Computed values

freestanding ZrO$_{2}$ membrane with (110) faces and 8 cation layers, derived from the polar oIII polymorph (Pca2_1), c as polar axis, both surfaces N-substituted, each with 1 × 2 N replacing 1 × 3 O per 37 Å² by r2SCAN+rVV10 (remark: not checked against measurements) => mean bond length in cation layer 1 (counted from the surface, mean of both faces) 2.078 Å, mean bond length in cation layer 2 (counted from the surface, mean of both faces) 2.152 Å, mean bond length in cation layer 3 (counted from the surface, mean of both faces) 2.159 Å, mean bond length in cation layer 4 (counted from the surface, mean of both faces) 2.139 Å
freestanding Hf$_{0.5}$Zr$_{0.5}$O$_{2}$ membrane with (110) faces and 12 cation layers, derived from the polar oIII polymorph (Pca2_1), spontaneous polarization along c, Hf/Zr/Hf/Zr plane sequence, bare slab by r2SCAN+rVV10 (remark: not checked against measurements) => mean bond length in cation layer 1 (counted from the surface, mean of both faces) 2.069 Å, mean bond length in cation layer 2 (counted from the surface, mean of both faces) 2.132 Å, mean bond length in cation layer 3 (counted from the surface, mean of both faces) 2.135 Å, mean bond length in cation layer 4 (counted from the surface, mean of both faces) 2.140 Å, mean bond length in cation layer 5 (counted from the surface, mean of both faces) 2.139 Å, mean bond length in cation layer 6 (counted from the surface, mean of both faces) 2.139 Å
substrate-free HfO$_{2}$ film 6 cation layers thick, cut parallel to the (010) plane of the monoclinic P21/c crystal, 1 O adsorbed as peroxide per 26 Å² cell on each surface by r2SCAN+rVV10 (remark: not checked against measurements) => mean bond length in cation layer 1 (counted from the surface, mean of both faces) 2.130 Å, mean bond length in cation layer 2 (counted from the surface, mean of both faces) 2.132 Å, mean bond length in cation layer 3 (counted from the surface, mean of both faces) 2.118 Å